Compound; Symmetry; System; Theory; Remark; Result
α-cristobalite SiO2(101) slab bearing 4.9 single silanols (≡Si-OH) per square nanometer of surface; -; "band of the O-H stretch of hydrogen-bonded OH bonded to Si (the lower in wavenumber of 2 such; one mode per cell) at the reacting site after the step O-MoCl4* + H2O → O-MoCl3(OH)* + HCl (earlier: MoCl5 binds at O-H and loses Cl as HCl), 1.6 nm² cell"; r2SCAN+rVV10; "not checked against measurements; the product may have lower forms"; infrared intensity (per cell, field normal to the surface) 84 km/mol
reaction ZrI4* → ZrI3* + I* on Al-terminated D023-ZrAl3(110); -; -; harmonic transition-state theory on RPBE//rev-vdW-DF2; -; "log10 of the forward rate constant in s⁻¹ (200 °C) 8.3; log10 of the forward rate constant in s⁻¹ (300 °C) 9.1; log10 of the forward rate constant in s⁻¹ (400 °C) 9.7; log10 of the backward rate constant in s⁻¹ (300 °C, per site at unit coverages) 7.2; log10 of the reaction probability per collision from the gas (300 °C) 0.0"
cuprite copper(I) oxide; -; Re-on-Cu substitution, in the growth that favours it most, with chemical potentials relative to the elements of -2.34 eV for Re and 0 eV for Cu; r2SCAN with HSE06 band edges; not checked against measurements; "formation energy with Fermi level at valence band top (charge +1) 4.26 eV; formation energy with Fermi level at valence band top (charge 0) 5.49 eV; formation energy with Fermi level at valence band top (charge -1) 7.16 eV; formation energy with Fermi level at valence band top (charge -2) 9.91 eV; formation energy with Fermi level in mid gap 5.28 eV"
Ti2AlN; P63/mmc; C trapped at a vacancy of Ti, C next to 3 Al and 3 Ti; r2SCAN; -; "vibrational energy ħω of C in the fixed host (lowest of three modes) 62 meV; vibrational energy ħω of C in the fixed host (middle of three modes) 67 meV; vibrational energy ħω of C in the fixed host (highest of three modes) 67 meV"
gas-phase reaction Ru(dmpd)2 + C6H5OH → Ru(OC6H5)(dmpd) + Hdmpd; -; "second reactant: a molecular model of a phenolic hydroxyl; surface modeled: an oxidised carbon mask, or a resist; Hdmpd: 2,4-dimethyl-1,3-pentadiene, dmpd: 2,4-dimethylpentadienyl"; ωB97M-V//ωB97X-D3(BJ); -; "Eckart tunneling factor at the highest transition state (100 °C) 1; Eckart tunneling factor at the highest transition state (200 °C) 1; Eckart tunneling factor at the highest transition state (300 °C) 1; Eckart tunneling factor at the highest transition state (400 °C) 1"
aqueous cleavage of the Ge-Ge bond of GeH-Ge at a corner of a ten-atom cage cut from germanium and capped with H, as on a (111) face (a cluster model of germanium) by F⁻; -; 3 further explicit waters, etchant at 1 mol/L, an alternative to the lowest path found, direct path with no adduct; ωB97M-V/SMD//B3LYP-D4; "this method missed its lab check; rough, as a constrained structure stands in for a saddle; ωB97M-V's barriers for Ge and SiGe are far above those from measured etch rates"; Gibbs energy barrier at 25 °C (largest rise from the reactants or any minimum reached first) 164.5 kJ/mol
bare m-HfO2(-111) surface; -; Si atom (bonded to 3 H and Si, and to O of the surface) of intact adsorbed Si2H6, coverage 0.76 per nm²; PBEsol ΔSCF on r2SCAN+rVV10 geometries; "not checked against measurements; at best metastable, as a reacted form is lower"; core-level Si 2p3/2 binding-energy shift (relative to Si bonded to 3 H and Si in gaseous Si2H6) -0.85 eV
Zn-substituted GaAlAs2 (P-4m2, 12.5% of the Al sublattice, dopant concentration 1.4×10²¹ cm⁻³); -; ordered alloy, periodic array of neutral dopants, at the undoped r2SCAN lattice, no spin-orbit coupling; r2SCAN; not checked against measurements; number of free holes per dopant 1
hydroxylated α-Al2O3(0001) surface with 15.3 bridging OH groups per nm²; -; those unreacted O-H bonds that were held in place (15 per cell) around the step O-H* + HfBr4 → O-HfBr3* + HBr, 1.4 nm² cell; finite-field PBEsol; "not checked against measurements; the product may have lower forms; each bond is taken as a local mode"; summed infrared intensity of their stretches (after the step, field normal to the surface) 100 km/mol
Si–O bond-breaking reaction of H3PO4 with the titanium silicate cluster SiF3-OTi(OH)3 in water; -; 3 further explicit waters, etchant at 1 mol/L, associative path; LC-ωPBE-D3(BJ)/SMD//B3LYP-D4; "this method missed its lab check; the change with temperature is unreliable; the vibrations don't confirm a saddle; the metal has fewer neighbors than in many solids, so may react far more easily than its film; the metal may hold too few waters; forms with a further bridge, which can be much lower, were left out"; "log10 of the Eyring rate per bond in s⁻¹ (80 °C, 1 mol/L of etchant) 5.0; log10 of the Eyring rate per bond in s⁻¹ (160 °C, 1 mol/L of etchant) 4.3"
amorphous In-Ga-Zn oxide (In:Ga:Zn = 1:4:1); -; "O atom (of a hydroxyl; neighbours Zn at 1.91 Å (which has 4 O), In at 2.18 Å (6 O); H at 0.973 Å; 0.97 Å from the defect) at interstitial H (charge +1; as a hydroxyl; nearest metals Zn at 2.4 Å, Ga at 2.6 Å, In at 2.7 Å, Ga at 2.9 Å and Ga at 3.3 Å), 1 eV broadening, energy scale calibrated to ZnO's measured peak"; r2SCAN with a full core hole; "not checked against measurements; a learned potential made the glass"; "peak cross-section of the O K-edge absorption (1st of 2 peaks) 1.26 Mb; peak cross-section of the O K-edge absorption (2nd of 2 peaks) 1.09 Mb"
O vacancy with 2 N in place of 2 O beside it near the interface of Al2SiO5 on GaN(0001); -; 0.8 Å into the amorphous Al2SiO5 from interface 1, the Ga face, (0001), of GaN against Al2SiO5; r2SCAN; "one site in one model; a lower structure may be missing; involves a charge at which two N have bonded as N2 or its anion; the defect moves or rebonds away from this site; includes a wider rearrangement of the stack; an unsure charge correction; not checked against measurements"; passivation reaction energy (negative if exothermic) exchanging atoms with N2 molecules and O2 molecules (Fermi level at mid-gap of GaN) 7.76 eV
clean GaN(10-10); -; ordered monolayer of the amine C6H7N (R-NH2 → RNH2*, R = phenyl), 4.06 molecules per nm², 2 per cell; r2SCAN+rVV10 on rev-vdW-DF2 geometries; "this kind of calculation missed its lab check; such changes were mostly too negative; protons moved, so the layer isn't quite the equation's product"; change in work function on coating (the step in the vacuum level, with no band bending) -0.72 eV
amorphous In-Ga mixed oxide with a molar In-to-Ga ratio of 1:5; -; "O atom (neighbours Ga at 1.82 Å (which has 4 O), Ga at 1.85 Å (4 O), Ga at 1.91 Å (4 O); 2.44 Å from the defect) at an O vacancy (charge +2; the missing O was bonded to 3 Ga; nearest metals Ga at 2.1 Å, Ga at 2.4 Å, Ga at 3.0 Å, Ga at 3.1 Å and Ga at 3.6 Å), 1 eV broadening, energy scale calibrated to ZnO's measured peak"; LAK with a full core hole on r2SCAN geometries; "not checked against measurements; a learned potential made the glass; includes a lasting rearrangement of the glass"; "peak cross-section of the O K-edge absorption (1st of 2 peaks) 1.06 Mb; peak cross-section of the O K-edge absorption (2nd of 2 peaks) 1.04 Mb"
alpha-quartz germania; -; Hf-on-Ge substitution paired with a Si-on-Ge substitution, charge 0, C1 symmetry, atom: the defect's Si, with 4 O as neighbours; r2SCAN; -; "single-atom (Einstein) wavenumber (stiffest axis, with all other atoms held) 707 cm-1; single-atom (Einstein) wavenumber (middle axis, with all other atoms held) 651 cm-1; single-atom (Einstein) wavenumber (softest axis, with all other atoms held) 645 cm-1"
MnCl2(10-14); -; reaction MnH2* → Mn vacancy + MnH2(g) at a top Mn atom (originally bonded to 5 Cl), 1.58 nm² cell; r2SCAN+rVV10; "not checked against measurements; a state may be metastable"; desorption energy of the etch product 2.43 eV